Relaxed structures from a DFT study of these cases:
- an O vacancy with added 2 F near the interface of monoclinic HfO2(001) on amorphous SiO2
- an O vacancy near the interface of monoclinic HfO2(001) on amorphous SiO2

They can include metastable forms and reference structures, such as a clean host or a free molecule. Learned potentials proposed many of the starting structures, and made any amorphous part.

A periodic cell (F2Hf50O177Si39, charge +1, net moment 1 μB), relaxed in r2SCAN:
268
Lattice="11.4649 0 0 0.1224 11.5557 0 0 0 26.6217" pbc="T T T"
O 0.528 4.082 0.036
O 10.482 1.842 0.085
O 2.879 8.647 0.079
O 7.937 8.853 0.106
O 3.44 11.32 0.085
O 1.173 6.735 0.199
O 6.127 4.164 0.283
O 2.772 2.294 0.502
O 9.652 5.296 0.539
O 0.587 9.312 0.502
O 7.447 0.266 0.596
O 5.463 7.018 0.737
Hf 5.676 11.411 0.658
Hf 3.552 6.787 0.929
Hf 9.993 9.023 0.961
Hf 0.771 2.238 1.2
Hf 7.742 4.503 1.21
Hf 9.118 0.793 1.376
Hf 4.708 3.196 1.362
Hf 2.4 10.101 1.538
Hf 0.133 5.588 1.568
O 3.596 4.907 1.741
Hf 6.821 8.003 1.661
O 1.18 0.315 1.766
O 8.297 2.699 1.787
O 5.851 9.743 1.883
O 10.634 7.363 1.997
O 5.463 1.457 2.347
O 7.746 6.174 2.446
O 10.127 10.699 2.391
O 0.911 3.778 2.529
O 3.283 8.361 2.558
O 10.805 1.757 2.724
O 8.611 8.677 2.716
O 6.291 4.035 2.803
O 1.665 6.285 2.824
O 3.846 10.973 2.779
O 3.542 2.864 3.226
O 10.332 5.127 3.234
O 8.127 0.56 3.261
O 1.247 9.745 3.282
O 5.881 7.589 3.478
Hf 0.206 0.01 3.637
Hf 7.138 2.3 3.652
Hf 2.615 4.63 3.68
Hf 9.498 6.978 3.693
Hf 4.83 9.358 3.732
Hf 3.969 1.064 4.009
Hf 10.855 3.358 4.131
Hf 6.322 5.701 4.144
Hf 1.767 7.94 4.122
Hf 8.663 10.311 4.077
O 1.931 0.803 4.396
O 8.849 3.037 4.495
O 4.322 5.406 4.458
O 6.65 10.023 4.465
O 11.224 7.577 4.564
O 5.861 1.325 5.014
O 10.542 10.551 5.04
O 1.301 3.639 5.089
O 8.222 5.932 5.101
O 3.642 8.263 5.148
O 11.141 1.471 5.325
O 6.598 3.799 5.368
O 2.059 6.079 5.409
O 8.943 8.392 5.37
O 4.37 10.729 5.356
O 3.593 2.045 5.907
O 8.272 11.318 5.905
O 10.492 4.381 5.955
O 5.961 6.618 6.035
O 1.372 8.949 5.968
Hf 1.586 1.741 6.264
Hf 8.48 4.052 6.328
Hf 3.933 6.375 6.342
Hf 10.846 8.627 6.339
Hf 6.28 10.971 6.285
Hf 9.896 0.422 6.686
Hf 5.321 2.777 6.672
Hf 3.12 9.666 6.743
Hf 0.762 5.063 6.763
Hf 7.715 7.343 6.759
O 2.109 11.433 7.022
O 8.966 2.239 7.135
O 4.363 4.558 7.122
O 6.742 9.134 7.14
O 11.299 6.855 7.23
O 6.199 1.081 7.626
O 10.876 10.29 7.643
O 1.658 3.362 7.696
O 4.01 7.962 7.745
O 8.566 5.662 7.751
O 0.084 1.304 7.938
O 4.807 10.528 7.941
O 7.016 3.631 7.986
O 2.432 5.931 8.028
O 9.334 8.207 8.04
O 8.781 0.062 8.488
O 4.299 2.49 8.524
O 11.16 4.702 8.625
O 2.054 9.33 8.603
O 6.657 7.027 8.684
Hf 7.897 1.863 8.901
Hf 3.31 4.225 8.945
Hf 5.696 8.768 8.919
Hf 1.066 11.126 8.861
Hf 10.216 6.511 9.06
Hf 4.689 0.678 9.218
Hf 0.149 2.885 9.354
Hf 7.117 5.183 9.419
Hf 2.452 7.517 9.407
Hf 9.347 9.852 9.354
O 2.691 0.338 9.586
O 9.629 2.41 9.885
O 5.094 4.931 9.854
O 0.5 7.112 9.923
O 7.338 9.549 9.86
O 6.553 0.826 10.229
O 11.248 10.088 10.195
O 2.025 3.15 10.276
O 8.976 5.315 10.352
O 4.304 7.764 10.357
F 4.935 10.322 10.405
O 0.465 0.972 10.534
O 7.31 3.279 10.53
O 2.815 5.572 10.627
O 9.643 7.871 10.722
O 4.313 1.597 11.064
O 8.994 11.03 11.097
O 11.261 3.819 11.28
O 2.076 8.694 11.268
Hf 2.335 1.144 11.51
Hf 9.205 3.629 11.581
Hf 4.747 5.888 11.628
O 6.745 6.115 11.561
Hf 11.462 8.289 11.71
Hf 10.639 0.032 11.838
Hf 6.141 2.135 11.789
F 5.96 8.619 11.815
Hf 7.244 10.317 11.836
Hf 1.591 4.51 11.953
Hf 3.98 9.319 12.001
O 3.006 10.986 12.175
O 5.009 3.857 12.457
O 1.477 6.985 12.523
Hf 8.425 7.048 12.506
O 11.021 9.89 12.708
O 9.679 1.67 12.845
O 2.543 2.851 12.825
O 8.211 8.974 12.759
O 7.258 0.657 12.91
O 7.629 3.07 13.031
O 0.76 0.626 13.149
O 9.415 4.972 13.071
O 3.983 7.645 13.139
O 5.451 10.588 13.077
O 3.231 5.347 13.238
O 10.489 7.129 13.242
Si 3.993 3.123 13.529
O 4.789 1.622 13.595
O 0.585 4.969 13.61
Si 2.673 6.819 13.65
Si 8.275 1.72 13.675
Si 10.626 5.62 13.955
Si 5.022 0.096 14.264
O 1.587 9.767 14.272
O 8.046 6.856 14.441
Si 0.814 11.237 14.46
O 3.882 3.533 15.042
O 10.753 11.003 15.021
O 3.878 11.08 15.035
O 2.195 7.319 15.107
O 8.195 1.7 15.294
O 6.122 0.263 15.413
O 10.453 5.354 15.541
Si 1.583 8.764 15.564
O 8.94 9.082 15.62
O 1.468 0.347 15.743
Si 8.227 7.629 15.84
O 11.507 8.662 16.01
Si 10.323 9.79 16.027
Si 6.884 1.405 16.261
Si 2.887 11.1 16.308
O 5.984 2.754 16.432
Si 4.586 3.592 16.489
O 6.765 7.809 16.47
O 2.487 9.553 16.667
O 4.762 5.168 16.772
O 9.059 6.847 17.012
Si 10.297 5.817 17.094
O 3.508 2.958 17.499
O 10.22 10.41 17.497
O 3.419 0.308 17.555
O 0.197 6.542 17.566
O 7.199 0.798 17.72
O 4.567 7.72 17.687
Si 6.077 8.329 17.82
O 6.327 9.916 17.847
Si 4.221 6.15 17.95
O 10.058 4.659 18.239
O 2.648 5.968 18.158
Si 3.076 1.677 18.372
O 1.503 1.678 18.705
Si 7.031 11.085 18.723
Si 1.231 6.37 18.793
Si 10.062 10.606 19.081
O 6.655 7.739 19.227
O 5.031 5.659 19.256
O 8.464 10.688 19.383
O 10.734 0.385 19.5
O 1.367 7.742 19.613
O 3.988 1.724 19.685
Si 10.74 4.386 19.723
O 0.673 5.204 19.761
Si 0.398 1.468 19.88
O 10.762 9.378 19.88
O 5.938 11.364 19.875
O 11.053 2.844 20.028
Si 6.169 6.452 20.078
O 7.421 5.489 20.345
Si 0.741 8.934 20.48
O 1.822 10.153 20.454
Si 4.827 0.785 20.69
O 9.819 4.872 20.962
O 1.204 1.02 21.233
O 5.857 1.716 21.501
O 5.476 6.832 21.502
O 3.691 -0.001 21.573
Si 8.348 5.02 21.582
Si 2.209 11.248 21.602
O 5.229 4.196 21.97
O 0.551 8.487 22.032
O 7.759 3.595 22.152
Si 6.256 3.004 22.364
Si 5.035 5.694 22.566
O 8.307 6.176 22.742
O 1.723 10.604 23.033
O 3.537 5.824 23.092
Si 0.748 9.326 23.4
O 6.053 2.481 23.895
O 5.99 5.805 23.87
O 10.776 9.8 23.95
Si 7.378 6.583 24.023
O 10.12 0.693 24.312
O 1.686 4.701 24.344
O 7.1 8.149 24.27
O 11.235 2.979 24.395
Si 3.203 5.175 24.545
O 8.274 10.402 24.485
O 3.522 1.419 24.573
O 1.332 8.388 24.581
O 10.678 5.489 24.751
Si 9.802 10.758 24.787
Si 4.795 2.428 24.884
O 4.11 3.88 24.927
Si 0.316 4.357 25.047
Si 11.083 1.607 25.185
Si 7.266 9.41 25.286
O 8.114 6.012 25.363
O 1.116 1.064 25.663
O 3.447 6.222 25.696
O 5.933 10.195 25.707
Si 9.673 6.207 25.785
Si 2.751 1.087 25.963
O 10.129 7.719 26.001
Si 1.38 8.216 26.18
O 5.204 1.827 26.357
O 9.968 10.768 26.41

A periodic cell (F2Hf50O177Si39, charge +2), relaxed in r2SCAN:
268
Lattice="11.4649 0 0 0.1224 11.5557 0 0 0 26.6217" pbc="T T T"
O 0.535 4.089 0.049
O 10.503 1.835 0.095
O 2.885 8.652 0.105
O 7.941 8.835 0.111
O 3.467 11.331 0.097
O 1.18 6.747 0.199
O 6.15 4.157 0.284
O 2.789 2.296 0.517
O 9.647 5.296 0.532
O 0.586 9.319 0.497
O 7.455 0.274 0.604
Hf 5.671 11.405 0.686
O 5.429 6.994 0.783
Hf 3.509 6.787 1.006
Hf 9.996 9.011 0.974
Hf 0.786 2.237 1.212
Hf 7.763 4.496 1.229
Hf 9.146 0.785 1.388
Hf 4.715 3.189 1.386
Hf 0.13 5.579 1.579
Hf 2.41 10.107 1.556
Hf 6.82 7.987 1.669
O 1.196 0.317 1.776
O 8.302 2.683 1.784
O 3.608 4.89 1.757
O 5.864 9.734 1.895
O 10.644 7.358 2.005
O 5.472 1.442 2.356
O 10.135 10.687 2.397
O 0.916 3.776 2.541
O 7.75 6.164 2.457
O 3.296 8.359 2.582
O 10.811 1.748 2.73
O 8.611 8.665 2.721
O 6.299 4.022 2.811
O 1.7 6.284 2.804
O 3.862 10.963 2.791
O 3.551 2.853 3.236
O 10.333 5.119 3.23
O 8.134 0.551 3.261
O 1.249 9.737 3.276
O 5.891 7.583 3.493
Hf 0.216 0.005 3.651
Hf 7.144 2.289 3.671
Hf 2.623 4.619 3.699
Hf 9.502 6.973 3.708
Hf 4.845 9.353 3.759
Hf 3.974 1.055 4.032
Hf 10.863 3.352 4.147
Hf 1.778 7.938 4.138
Hf 8.671 10.305 4.087
Hf 6.325 5.689 4.165
O 1.939 0.784 4.414
O 8.855 3.031 4.497
O 4.327 5.4 4.474
O 6.661 10.014 4.48
O 11.236 7.563 4.567
O 5.868 1.321 5.026
O 10.549 10.551 5.045
O 1.31 3.637 5.097
O 8.229 5.928 5.113
O 3.656 8.257 5.176
O 11.152 1.472 5.333
O 6.604 3.795 5.377
O 2.065 6.081 5.415
O 8.958 8.385 5.38
O 4.387 10.727 5.379
O 3.593 2.051 5.904
O 1.376 8.97 5.945
O 8.277 11.326 5.898
O 10.497 4.38 5.956
O 5.967 6.613 6.053
Hf 1.592 1.737 6.284
Hf 8.485 4.044 6.343
Hf 10.859 8.623 6.345
Hf 6.293 10.967 6.307
Hf 3.934 6.369 6.372
Hf 9.903 0.42 6.694
Hf 5.319 2.772 6.689
Hf 0.769 5.064 6.776
Hf 7.729 7.328 6.776
Hf 3.122 9.658 6.768
O 8.973 2.234 7.14
O 4.361 4.551 7.135
O 6.771 9.133 7.149
O 2.144 11.443 7.052
O 11.302 6.854 7.234
O 6.19 1.072 7.639
O 10.876 10.283 7.648
O 1.644 3.36 7.705
O 8.577 5.641 7.77
O 4.026 7.949 7.797
O 0.093 1.287 7.954
O 7.008 3.612 7.99
O 4.815 10.507 7.988
O 2.432 5.935 8.051
O 9.343 8.191 8.058
O 8.764 0.049 8.46
O 4.26 2.464 8.514
O 2.023 9.301 8.547
O 11.146 4.71 8.624
O 6.673 7.016 8.691
Hf 7.893 1.847 8.908
Hf 5.724 8.765 8.936
Hf 1.077 11.112 8.884
Hf 3.297 4.227 8.967
Hf 10.228 6.511 9.065
Hf 4.678 0.675 9.246
Hf 0.142 2.893 9.367
Hf 7.089 5.166 9.435
Hf 9.374 9.857 9.351
Hf 2.508 7.553 9.466
O 2.697 0.264 9.657
O 9.623 2.428 9.873
O 5.074 4.893 9.859
O 0.516 7.118 9.926
O 7.36 9.546 9.872
O 6.535 0.818 10.248
O 11.252 10.088 10.195
O 2.005 3.182 10.295
O 8.962 5.395 10.413
O 4.455 7.805 10.448
O 7.332 3.268 10.519
F 5.031 10.276 10.509
O 0.445 0.976 10.562
O 2.838 5.615 10.655
O 9.64 7.931 10.789
O 4.287 1.638 11.05
O 9.011 11.091 11.018
O 2.131 8.782 11.172
O 11.232 3.858 11.26
Hf 2.315 1.174 11.539
O 6.723 5.936 11.524
Hf 9.198 3.62 11.592
Hf 4.715 5.858 11.671
Hf 0.107 8.227 11.721
Hf 6.105 2.198 11.785
Hf 10.622 0.031 11.876
Hf 7.297 10.426 11.887
Hf 1.548 4.56 12.012
Hf 3.877 9.351 11.994
O 7.072 8.451 12.122
Hf 8.399 6.956 12.312
O 3.054 11.07 12.297
O 4.974 3.841 12.51
O 1.456 6.854 12.594
O 11.102 9.861 12.67
O 9.63 1.693 12.831
O 2.506 2.869 12.833
O 7.156 0.791 12.889
O 7.614 3.143 13.033
O 0.757 0.646 13.146
O 9.323 5 13.09
O 3.993 7.638 13.089
O 5.484 10.519 13.061
O 10.499 7.088 13.185
O 3.248 5.33 13.299
F 8.531 10.196 13.364
O 4.709 1.568 13.59
Si 3.948 3.083 13.566
O 0.458 4.775 13.634
Si 8.23 1.778 13.679
Si 2.686 6.813 13.657
Si 10.589 5.6 13.95
Si 5.026 0.045 14.245
O 8.081 7.122 14.298
O 1.626 9.774 14.262
Si 0.876 11.259 14.46
O 10.818 11.015 15.011
O 3.824 3.468 15.081
O 2.248 7.344 15.117
O 3.95 10.946 15.068
O 8.175 1.742 15.294
O 6.135 0.272 15.375
O 10.429 5.396 15.54
Si 1.596 8.77 15.562
O 1.569 0.383 15.699
Si 8.207 7.727 15.801
O 8.943 9.175 15.767
O 11.504 8.653 15.949
Si 10.375 9.832 16.052
Si 6.865 1.409 16.253
Si 2.936 11.085 16.314
O 5.954 2.747 16.441
O 6.72 7.859 16.384
Si 4.552 3.577 16.512
O 2.443 9.572 16.697
O 4.727 5.16 16.756
O 8.965 6.832 16.942
Si 10.24 5.85 17.088
O 3.465 0.315 17.547
O 10.398 10.476 17.515
O 3.489 2.969 17.552
O 0.104 6.622 17.594
O 4.533 7.719 17.63
O 7.185 0.789 17.704
Si 6.04 8.329 17.765
O 6.279 9.917 17.839
Si 4.165 6.157 17.913
O 2.582 6 18.08
O 10.027 4.676 18.219
Si 3.077 1.658 18.389
O 1.502 1.61 18.713
Si 7.026 11.07 18.7
Si 1.191 6.409 18.771
Si 10.091 10.617 19.088
O 4.946 5.678 19.245
O 6.624 7.708 19.158
O 8.478 10.646 19.3
O 10.703 0.401 19.593
O 1.383 7.762 19.611
O 3.99 1.699 19.702
Si 10.727 4.399 19.695
O 0.648 5.236 19.736
Si 0.401 1.472 19.903
O 10.764 9.379 19.894
O 5.975 11.363 19.89
O 11.081 2.868 20.003
Si 6.122 6.446 20.038
O 7.371 5.476 20.311
Si 0.749 8.946 20.484
O 1.819 10.175 20.463
Si 4.842 0.768 20.701
O 9.79 4.876 20.926
O 1.222 1.045 21.258
O 5.851 1.713 21.524
Si 8.321 5.03 21.54
O 5.457 6.834 21.479
Si 2.219 11.263 21.613
O 3.829 11.54 21.59
O 5.204 4.199 21.982
O 0.567 8.494 22.037
O 7.743 3.613 22.138
Si 6.247 3.014 22.362
Si 5.028 5.707 22.556
O 8.293 6.196 22.697
O 1.728 10.619 23.046
O 3.543 5.851 23.124
Si 0.766 9.333 23.4
O 6.07 2.511 23.907
O 5.991 5.823 23.858
Si 7.384 6.593 23.99
O 10.794 9.787 23.977
O 10.141 0.687 24.323
O 7.102 8.157 24.264
O 11.247 2.979 24.407
O 1.703 4.694 24.363
O 8.286 10.4 24.493
O 3.551 1.441 24.594
Si 3.212 5.183 24.563
O 1.361 8.395 24.582
O 10.698 5.495 24.754
Si 9.815 10.755 24.791
Si 4.822 2.451 24.9
O 4.13 3.903 24.968
Si 0.325 4.356 25.055
Si 11.103 1.604 25.191
O 8.128 6.02 25.327
Si 7.279 9.405 25.288
O 1.138 1.067 25.672
O 3.415 6.223 25.744
O 5.956 10.204 25.727
Si 9.676 6.205 25.774
Si 2.769 1.096 25.973
O 10.137 7.715 26.009
Si 1.394 8.232 26.176
O 5.234 1.843 26.375
O 9.957 10.767 26.424

A periodic cell (F2Hf50O177Si39, charge +2), relaxed in r2SCAN:
268
Lattice="11.4649 0 0 0.1224 11.5557 0 0 0 26.6217" pbc="T T T"
O 0.53 4.09 0.036
O 10.495 1.837 0.082
O 2.874 8.654 0.084
O 7.939 8.846 0.107
O 3.458 11.33 0.08
O 1.167 6.748 0.183
O 6.136 4.157 0.267
O 2.78 2.295 0.508
O 9.653 5.293 0.537
O 0.577 9.322 0.48
O 7.445 0.279 0.599
Hf 5.657 11.41 0.686
O 5.422 6.998 0.768
Hf 3.503 6.793 0.997
Hf 9.99 9.015 0.968
Hf 0.778 2.24 1.2
Hf 7.752 4.5 1.209
Hf 9.139 0.789 1.38
Hf 4.707 3.194 1.378
Hf 2.401 10.111 1.538
Hf 0.127 5.581 1.571
O 3.6 4.893 1.741
Hf 6.817 7.985 1.657
O 1.184 0.318 1.761
O 8.295 2.689 1.768
O 5.863 9.734 1.88
O 10.644 7.364 1.996
O 5.47 1.447 2.346
O 7.748 6.167 2.439
O 10.13 10.691 2.387
O 0.914 3.779 2.53
O 3.289 8.369 2.558
O 10.804 1.754 2.719
O 8.607 8.669 2.713
O 6.296 4.028 2.794
O 1.701 6.292 2.788
O 3.863 10.974 2.761
O 3.554 2.862 3.231
O 10.338 5.126 3.227
O 8.135 0.56 3.257
O 1.248 9.745 3.268
O 5.889 7.588 3.476
Hf 0.21 0.012 3.643
Hf 7.142 2.296 3.661
Hf 2.62 4.626 3.688
Hf 9.502 6.979 3.701
Hf 4.842 9.359 3.736
Hf 3.972 1.058 4.02
Hf 10.861 3.356 4.138
Hf 6.327 5.695 4.149
Hf 1.77 7.943 4.125
Hf 8.667 10.309 4.082
O 1.936 0.8 4.393
O 8.854 3.039 4.485
O 4.326 5.408 4.452
O 6.656 10.023 4.464
O 11.231 7.569 4.562
O 5.867 1.328 5.014
O 10.546 10.556 5.035
O 1.309 3.64 5.087
O 8.228 5.935 5.097
O 3.646 8.268 5.141
O 11.146 1.474 5.322
O 4.377 10.736 5.347
O 6.604 3.801 5.364
O 2.063 6.084 5.397
O 8.954 8.394 5.371
O 3.597 2.046 5.906
O 10.498 4.383 5.949
O 1.372 8.964 5.944
O 8.276 11.322 5.903
O 5.965 6.62 6.029
Hf 1.589 1.746 6.271
Hf 8.486 4.052 6.333
Hf 3.935 6.378 6.347
Hf 10.852 8.63 6.345
Hf 6.286 10.975 6.291
Hf 9.9 0.423 6.693
Hf 5.323 2.784 6.679
Hf 3.122 9.672 6.739
Hf 0.77 5.068 6.769
Hf 7.718 7.344 6.763
O 2.119 11.443 7.02
O 8.969 2.238 7.134
O 4.364 4.562 7.117
O 6.756 9.142 7.136
O 11.31 6.863 7.234
O 6.2 1.082 7.627
O 10.877 10.291 7.636
O 1.658 3.364 7.694
O 8.575 5.661 7.746
O 4.014 7.97 7.735
O 0.087 1.302 7.937
O 4.81 10.529 7.938
O 7.02 3.632 7.982
O 2.437 5.937 8.03
O 9.338 8.204 8.054
O 8.779 0.057 8.497
O 4.297 2.494 8.522
O 11.157 4.705 8.613
O 2.034 9.327 8.557
O 6.665 7.03 8.668
Hf 7.892 1.864 8.907
Hf 5.699 8.77 8.916
Hf 1.068 11.128 8.862
Hf 3.316 4.24 8.958
Hf 10.223 6.51 9.066
Hf 4.689 0.681 9.22
Hf 0.147 2.892 9.353
Hf 7.12 5.189 9.418
Hf 2.468 7.545 9.421
Hf 9.344 9.847 9.371
O 2.69 0.333 9.593
O 5.106 4.939 9.84
O 9.627 2.405 9.883
O 0.518 7.091 9.933
O 7.334 9.53 9.882
O 6.55 0.825 10.237
O 11.242 10.113 10.183
O 2.016 3.171 10.274
O 4.334 7.775 10.335
O 8.982 5.32 10.351
F 4.939 10.321 10.413
O 0.465 0.989 10.54
O 7.311 3.281 10.528
O 2.845 5.581 10.641
O 9.686 7.862 10.751
O 4.305 1.615 11.048
O 8.989 11.006 11.121
O 2.1 8.733 11.221
O 11.246 3.841 11.262
Hf 2.336 1.178 11.51
O 6.764 6.129 11.536
Hf 9.196 3.623 11.579
Hf 4.762 5.89 11.631
Hf 11.55 8.219 11.729
Hf 10.643 0.031 11.831
Hf 6.133 2.139 11.802
Hf 7.214 10.318 11.849
F 5.937 8.62 11.878
Hf 1.56 4.539 11.965
Hf 3.938 9.3 11.98
O 3.027 11.016 12.184
O 5.033 3.885 12.439
Hf 8.457 7.035 12.483
O 1.459 6.793 12.55
O 11.052 9.859 12.668
O 9.681 1.666 12.835
O 2.543 2.87 12.81
O 8.216 8.97 12.757
O 7.258 0.654 12.909
O 7.635 3.064 13.029
O 0.765 0.605 13.142
O 9.383 4.984 13.068
O 3.951 7.58 13.08
O 5.423 10.625 13.076
O 3.259 5.264 13.296
O 10.52 7.097 13.264
Si 3.977 3.216 13.527
O 4.794 1.681 13.569
Si 8.28 1.713 13.675
O 0.523 4.818 13.655
Si 2.67 6.745 13.652
Si 10.61 5.58 13.975
Si 4.998 0.156 14.248
O 1.596 9.742 14.242
O 8.037 6.875 14.425
Si 0.813 11.209 14.448
O 10.735 10.955 14.956
O 3.83 11.182 15.01
O 3.886 3.508 15.07
O 2.212 7.301 15.096
O 8.201 1.69 15.291
O 6.094 0.294 15.406
O 10.412 5.334 15.557
Si 1.611 8.749 15.551
O 8.952 9.06 15.635
O 1.407 0.302 15.767
Si 8.211 7.621 15.846
O 11.537 8.665 16.012
Si 10.336 9.773 16.019
Si 6.884 1.413 16.259
Si 2.875 11.116 16.307
O 6.009 2.775 16.447
Si 4.601 3.595 16.507
O 6.747 7.824 16.458
O 2.536 9.546 16.628
O 4.771 5.173 16.783
O 9.019 6.821 17.02
Si 10.265 5.799 17.111
O 3.529 2.966 17.525
O 10.246 10.437 17.469
O 3.391 0.315 17.564
O 0.163 6.536 17.572
O 7.2 0.793 17.712
O 4.55 7.722 17.683
Si 6.057 8.335 17.814
O 6.303 9.923 17.847
Si 4.205 6.153 17.951
O 2.628 5.966 18.131
O 10.036 4.642 18.254
Si 3.071 1.687 18.386
O 1.497 1.708 18.713
Si 7.03 11.084 18.716
Si 1.216 6.36 18.784
Si 10.069 10.611 19.059
O 6.639 7.743 19.22
O 4.996 5.676 19.276
O 8.47 10.674 19.353
O 10.737 0.386 19.494
O 1.364 7.73 19.607
O 3.982 1.713 19.7
Si 10.731 4.38 19.734
O 0.667 5.192 19.755
O 10.767 9.376 19.848
Si 0.394 1.474 19.885
O 5.958 11.375 19.886
O 11.038 2.84 20.056
Si 6.152 6.464 20.079
O 7.406 5.501 20.345
O 1.824 10.144 20.446
Si 0.738 8.929 20.462
Si 4.829 0.778 20.699
O 9.812 4.886 20.969
O 1.206 1.012 21.231
O 5.838 1.717 21.529
O 5.475 6.844 21.514
Si 8.339 5.03 21.576
Si 2.211 11.24 21.592
O 3.817 11.538 21.577
O 5.213 4.206 21.985
O 0.532 8.491 22.018
O 7.749 3.606 22.145
Si 6.249 3.016 22.365
Si 5.03 5.708 22.573
O 8.298 6.18 22.747
O 1.719 10.602 23.027
O 3.538 5.85 23.118
Si 0.747 9.324 23.383
O 6.066 2.517 23.91
O 5.979 5.812 23.886
Si 7.371 6.585 24.024
O 10.781 9.788 23.967
O 10.132 0.688 24.311
O 1.682 4.709 24.346
O 7.091 8.151 24.277
O 11.239 2.979 24.394
O 8.276 10.401 24.482
O 3.545 1.44 24.583
Si 3.194 5.184 24.555
O 1.343 8.385 24.563
O 10.672 5.488 24.748
Si 9.804 10.757 24.78
Si 4.812 2.454 24.894
O 4.108 3.901 24.958
Si 0.31 4.358 25.045
Si 11.094 1.605 25.18
Si 7.271 9.411 25.286
O 8.106 6.018 25.371
O 1.129 1.067 25.657
O 3.4 6.223 25.735
O 5.949 10.212 25.722
Si 9.667 6.204 25.781
Si 2.76 1.096 25.961
O 10.126 7.715 26.003
Si 1.383 8.232 26.159
O 5.222 1.845 26.369
O 9.947 10.771 26.414
